{"formula": "tetragonal Ru₂CaGeAs", "sg": "I4mm", "xc": "DFT (r2SCAN)", "ε1 at 633 nm": 6.3, "ε2 at 633 nm": 17}
{"formula": "monoclinic TlInCr₂O₈·2H₂O", "sg": "C2/m", "xc": "hybrid DFT (HSE06)", "computed direct band gap [eV]": 3.34, "computed band-gap energy (incl. SOC) [eV]": 3.25, "computed minimum direct band gap with spin-orbit coupling [eV]": 3.31}
{"formula": "Li16Ta2ON8", "sg": "R-3", "xc": "DFT (r2SCAN)", "energy offset between the first and second valence bands [eV]": 0.00}
{"formula": "monoclinic ordered VI₀.₅Br₁.₅", "sg": "C2/m", "xc": "r2SCAN+U+rVV10", "in-plane effective electron mass m*e,∥ [m₀]": 1.7, "conduction-band density-of-states effective mass [m₀]": 4.7, "effective density of states in the conduction band at 300 K [cm⁻³]": 2.5e+20, "E(next same-spin CB) − E(lowest CB) [eV]": 0.03, "hole effective mass [m₀]": 5.8, "in-plane hole effective mass [m₀]": 4.0}